Simulation summary

fluorinated ZnO(101̄0) (wurtzite) with F at 11.9 per nm², surface Zn atom (bonded to 2 F and O, and to C of the adsorbate; 1.2 Å below the adsorbate-free surface's top heavy atom) beside reacted AlMe2Cl (split into C2H6Al (on F, O and Zn) and Cl (on Zn)), coverage 0.75 per nm² by r2SCAN ΔSCF on r2SCAN+rVV10 geometries (remark: its lab check passed, but had no case like this; the surface is metastable, as it has a lower form; its calibration, in a metal, may not carry over; other products may be lower) → Zn 2p3/2 BE (vs. E_vac of the adsorbate-free surface, one-point calibration to experiment) 1028.28 eV